First-principles data

- CdAlGaS4 (space group I-4, No. 82): LAK average electron effective mass 0.29 m₀
- NiSi2 (space group Fm-3m), (110) surface, 3.8 Å film: PBEsol mean NN distance 2.291 Å, separation of the film's two opposite outermost atomic planes 2.013 Å, minimum atomic pair distance r_min 2.291 Å
- TaPbSe2 (space group P-6m2), (11-20) surface, 5.1 Å film: PW91 work function Φ 4.46 eV
- Y3Ru(100) surface (space group Pnma, No. 62), 7.2 Å thick: PBEsol work function Φ 2.61 eV